Calculated properties

indium beta-alumina (Al11InO17), n-type conduction | HSE06 with spin–orbit coupling | Seebeck coefficient S at T = 300 K and doping concentration 1e+18 cm⁻³ -656 uV/K | Seebeck coefficient S at T = 300 K and doping concentration 1e+19 cm⁻³ -458 uV/K | Seebeck coefficient S at T = 300 K and doping concentration 1e+20 cm⁻³ -260 uV/K | Seebeck coefficient S at T = 300 K and doping concentration 1e+21 cm⁻³ -70 uV/K
Mg3Ta2O8 (Cmce) | DFT-r2SCAN | √⟨u_a²⟩ of O at 298 K 0.081 angstrom | rms displacement u_rms of O along [010] at T = 298 K 0.083 angstrom | 298 K rms displacement ⟨u_c²⟩^(1/2) of oxygen atoms 0.080 angstrom
Ag2GeS3 (Cc, no. 9) | HSE06 with spin–orbit coupling | Seebeck coefficient α at 900 K without doping -697 uV/K
SnH5C2PO3 (Cc, no. 9) | r²SCAN+rVV10 and r²SCAN | max. longitudinal piezo coefficient e 0.47 C m⁻² | max. longitudinal piezo coefficient d 19.0 pC/N | absolute value of the hydrostatic piezoelectric modulus dh 16.1 pC/N | highest longitudinal piezoelectric coefficient g 281 mV m/N | maximum piezoelectric coupling k² for the thickness mode 12.4 % | maximum thickness-shear electromechanical coupling coefficient k² 5.6 %
L21 SnNbCo2 | DFT-r2SCAN | rms vibrational amplitude of cobalt along a single axis at T = 0 K 0.041 angstrom | rms vibrational amplitude of niobium along a single axis at T = 0 K 0.034 angstrom | rms vibrational amplitude of tin along a single axis at T = 0 K 0.033 angstrom
CrY2SbO7 (Imma, no. 74), temperature: 300 K | r²SCAN+U | 50% quantile of the κL-weighted phonon frequency distribution for a 100 nm grain size 85 cm^-1 | 90% quantile of the κL-weighted phonon frequency distribution for a 100 nm grain size 310 cm^-1
1T'-MoTe2, n-type conduction | r²SCAN with spin–orbit coupling (remark: The undoped crystal's own electrons and holes change the coefficient by 10 μV/K or more up to 10²⁰ per cm³ at 300 K, up to 10²¹ at 600 K and up to 10²¹ at 900 K, and the second set's often at heavier doping and lower temperature too. Those values hang on the overlap, and on giving electrons and holes the same relaxation time. r2SCAN can close a real gap. HSE06 gives these bands no gap) | maximum S²σ/τ at 300 K 5.4 ×10¹⁰ W/(m K² s) | maximum S²σ/τ at 600 K 14 ×10¹⁰ W/(m K² s) | maximum S²σ/τ at 900 K 13 ×10¹⁰ W/(m K² s)
ReLa3O8 (Cmcm, no. 63) | DFT-HSE06 | ion-clamped dielectric constant 4.76 | refractive index n 2.18 | birefringence Δn 0.033 | sub-gap reflectivity R 0.138 | electronic dipole polarizability 22.4 Å³ per formula unit